Formula & Space group & Case & Theory & Remark & Result \\
\hline
NiSiP₂ & P4̄m2, No. 115 & +1% (001) biaxial strain & MACE-MPA-0 (machine-learned potential) & - & strain-induced change in total energy 0.528 meV per atom; direction-averaged in-plane stress σip (positive for tension) 0.502 GPa \\
AgSn2Se3 & Immm & +2% biaxial strain in the (001) plane & SevenNet-0 (machine-learned potential) & - & strain-induced change in total energy 4.731 meV per atom; direction-averaged in-plane stress σip (positive for tension) 1.490 GPa \\
C₁₆H₁₀ZnN₄O₂ & P1̄, No. 2 & uniaxial strain ∥ [100]: +1.2% & SevenNet-l3i5+D3(BJ) (machine-learned potential) & - & strain-induced change in total energy 0.021 meV per atom; uniaxial stress (tension positive) 0.029 GPa \\
CaPS₃ & R3̄, No. 148 & uniaxial strain ∥ [11̄00]: +1.5% & PET-OMat-S+D3(BJ) (machine-learned potential) & - & strain-induced change in total energy 0.841 meV per atom; uniaxial stress (tension positive) 0.812 GPa \\
ScAg₃As₂O₈ & C2/m, No. 12 & (100) in-plane biaxial strain of +2.4%, no out-of-plane cell relaxation & r2SCAN & - & strain-induced change in total energy 8.397 meV per atom; direction-averaged in-plane stress σip (positive for tension) 4.341 GPa \\
AuInGeSe₂S₂ & C2, No. 5 & +1.6% strain along the [100] axis, no transverse cell relaxation & PET-OMat-S (machine-learned potential) & - & strain-induced change in total energy 1.689 meV per atom; uniaxial stress (tension positive) 1.236 GPa \\
Mn₂CoAl₃ & P4/mmm, No. 123 & +1.5% (001) biaxial strain & PBEsol & - & strain-induced change in total energy 3.708 meV per atom; direction-averaged in-plane stress σip (positive for tension) 2.873 GPa \\
CePt₂Zn₃ & P6/mmm, No. 191 & -3% (0001) biaxial strain & MACE-MPA-0 (machine-learned potential) & - & strain-induced change in total energy 17.59 meV per atom; direction-averaged in-plane stress σip (positive for tension) -5.623 GPa \\
Ba6SnO8 & Fm-3m & +3% biaxial strain in the (001) plane & r2SCAN & doubtful: two programs disagree under PBEsol & strain-induced change in total energy 14.74 meV per atom \\
ordered Sr₂Mg₀.₅Zn₀.₅Sb₂ & Cm, No. 8 & -0.75% (001) biaxial strain & PET-OMAD-S (machine-learned potential) & - & strain-induced change in total energy 0.750 meV per atom; direction-averaged in-plane stress σip (positive for tension) -0.506 GPa \\
CaMgMo₂N₆ & P1, No. 1 & (010) in-plane biaxial strain of +2%, no out-of-plane cell relaxation & PET-OMAD-S (machine-learned potential) & - & strain-induced change in total energy 6.287 meV per atom; direction-averaged in-plane stress σip (positive for tension) 3.610 GPa \\
Pt₂In & P6₃/mmc, No. 194 & +1% (0001) biaxial strain & MACE-MPA-0 (machine-learned potential) & - & strain-induced change in total energy 3.680 meV per atom; direction-averaged in-plane stress σip (positive for tension) 3.348 GPa \\
Sr₃SiO & Imma, No. 74 & +0.5% (100) biaxial strain & PET-OMat-S+D3(BJ) (machine-learned potential) & - & strain-induced change in total energy 0.503 meV per atom; direction-averaged in-plane stress σip (positive for tension) 0.597 GPa \\
delta-Al3Ni2 & P-3m1 & +1.5% shear strain between [1-100] and [11-20] & MACE-MPA-0 (machine-learned potential) & - & strain-induced change in total energy 0.782 meV per atom; stress in shear 1.206 GPa \\
CdGa₄Sb₄Se & R3m, No. 160 & -1.6% (0001) biaxial strain & PET-MAD-S 1.6 (machine-learned potential) & - & strain-induced change in total energy 4.871 meV per atom; direction-averaged in-plane stress σip (positive for tension) -1.737 GPa \\
alpha-AgSbS₂ & C2/c, No. 15 & -1.2% (100) biaxial strain & PET-OMat-S (machine-learned potential) & - & strain-induced change in total energy 0.700 meV per atom; direction-averaged in-plane stress σip (positive for tension) -0.378 GPa \\
Fe₆GaGe & P4/mmm, No. 123 & -1.5% (001) biaxial strain & SevenNet-0 (machine-learned potential) & - & strain-induced change in total energy 2.756 meV per atom; direction-averaged in-plane stress σip (positive for tension) -2.478 GPa \\
AgBi2S3Cl & P21/m & +2% biaxial strain in the (001) plane & PET-OMAD-S (machine-learned potential) & - & strain-induced change in total energy 2.890 meV per atom; direction-averaged in-plane stress σip (positive for tension) 0.959 GPa \\
BaAl₄ & I4/mmm, No. 139 & -1.5% (001) biaxial strain & PET-OMAD-S (machine-learned potential) & - & strain-induced change in total energy 2.902 meV per atom; direction-averaged in-plane stress σip (positive for tension) -1.386 GPa \\
2H-GaAs & - & -3% (112̄0) biaxial strain & GFN1-xTB (tight binding) & - & strain-induced change in total energy 15.07 meV per atom; direction-averaged in-plane stress σip (positive for tension) -3.350 GPa \\
RbMg₄Sb₃ & P4/mmm, No. 123 & uniaxial strain ∥ [001]: -0.5% & PBE0 & - & strain-induced change in total energy 0.083 meV per atom; uniaxial stress (tension positive) -0.157 GPa \\
Ir₃Fe & Cmcm, No. 63 & +1% (001) biaxial strain & PET-OMat-S (machine-learned potential) & - & strain-induced change in total energy 3.983 meV per atom; direction-averaged in-plane stress σip (positive for tension) 4.428 GPa \\
CuInSnTeSe₃ & P1, No. 1 & +2.4% strain along the [010] axis, no transverse cell relaxation & PBEsol & - & strain-induced change in total energy 1.981 meV per atom; uniaxial stress (tension positive) 1.130 GPa \\
K2TlPO4 & Imm2 & -0.75% biaxial strain in the (001) plane & MACE-MPA-0 (machine-learned potential) & - & strain-induced change in total energy 0.463 meV per atom; direction-averaged in-plane stress σip (positive for tension) -0.551 GPa \\
BaLaTi₂N₅ & P4/mmm, No. 123 & uniaxial strain ∥ [001]: +1% & PET-OMat-S (machine-learned potential) & - & strain-induced change in total energy 0.759 meV per atom; uniaxial stress (tension positive) 1.643 GPa \\
Ca₂WSeO₈ & P2/c, No. 13 & uniaxial strain ∥ [100]: +0.75% & PET-OMAD-S+D3(BJ) (machine-learned potential) & - & strain-induced change in total energy 0.190 meV per atom; uniaxial stress (tension positive) 0.666 GPa \\
Ge₄SPoTe₂ & Fmm2, No. 42 & +2.4% (001) biaxial strain & PBEsol & - & strain-induced change in total energy 9.146 meV per atom; direction-averaged in-plane stress σip (positive for tension) 2.328 GPa \\
perovskite KTaO₃ & - & (110) in-plane biaxial strain of +1%, no out-of-plane cell relaxation & MACE-MPA-0 (machine-learned potential) & - & strain-induced change in total energy 3.347 meV per atom; direction-averaged in-plane stress σip (positive for tension) 4.006 GPa \\
PtCoO₂ delafossite & - & uniaxial strain ∥ [0001]: -1.5% & PET-OMAD-S (machine-learned potential) & - & strain-induced change in total energy 3.994 meV per atom; uniaxial stress (tension positive) -8.419 GPa \\
27H-SiC & P3m1, No. 156 & +1% strain along the [112̄0] axis, no transverse cell relaxation & EDIP (force field) & - & strain-induced change in total energy 1.390 meV per atom; uniaxial stress (tension positive) 4.269 GPa \\
In₂Al₃N₃P₂ & R3m, No. 160 & uniaxial strain ∥ [0001]: +3% & PET-OMAD-S (machine-learned potential) & - & strain-induced change in total energy 8.770 meV per atom; uniaxial stress (tension positive) 5.798 GPa \\
ZnInAsSe & R3m, No. 160 & (0001) in-plane biaxial strain of +4.5%, no out-of-plane cell relaxation & WC & - & strain-induced change in total energy 38.58 meV per atom; direction-averaged in-plane stress σip (positive for tension) 5.053 GPa \\